First-principles data

r²SCAN run on InSc5N6 (Pmmm, orthorhombic) (remark: without LO-TO splitting) finished: top zone-centre optical mode = 648 cm⁻¹
PBEsol run on HgSr2O2Cl2 (C2/m, monoclinic), ε_biax = -0.5% in the (001) plane (remark: without LO-TO splitting) finished: top zone-centre optical mode = 606 cm⁻¹
r²SCAN run on MnFeCaP2 (I-4m2, tetragonal) (remark: without LO-TO splitting) finished: top zone-centre optical mode = 436 cm⁻¹
PBEsol run on HgPbSe2 (Pmc21) (remark: without LO-TO splitting) finished: top zone-centre optical mode = 182 cm⁻¹
PBEsol run on Mg3CaSr2 (P4/mmm, tetragonal) (remark: without LO-TO splitting) finished: top zone-centre optical mode = 190 cm⁻¹
r²SCAN run on CuPbAsO4 (P-1), -1.5% biaxial strain in the (001) plane (remark: without LO-TO splitting) finished: top zone-centre optical mode = 834 cm⁻¹
SevenNet-0 (machine-learned potential) run on Li2TlAsO4 (I-42m) (remark: without LO-TO splitting) finished: top zone-centre optical mode = 721 cm⁻¹
SevenNet-0 (machine-learned potential) run on chalcopyrite AgInS2 (I-42d), +2% uniaxial strain along [100] (remark: without LO-TO splitting) finished: top zone-centre optical mode = 291 cm⁻¹